First-principles data

* La2Os2Ge2C in C2/m: r²SCAN theoretical band gap 0.00 eV
* Al₁₂AgY₄ in Im3̄m: r²SCAN theoretical band gap 0.00 eV
* ZnMoF6 in R-3: GW (G0W0@r2SCAN) theoretical band gap 3.59 eV
* C₁₈H₁₃Br in P1̄: HSE06 theoretical band gap 4.12 eV
* Pu₂EuH₈ in Immm: HSE06 theoretical band gap 0.98 eV
* Zn₂LiK₃F₈ in P3̄m1: r²SCAN theoretical band gap 5.57 eV
* SnRhAuS₃ in Cmcm: HSE06 theoretical band gap 0.00 eV
* Ga₂Cu₃La₃ in Cmcm: r²SCAN theoretical band gap 0.00 eV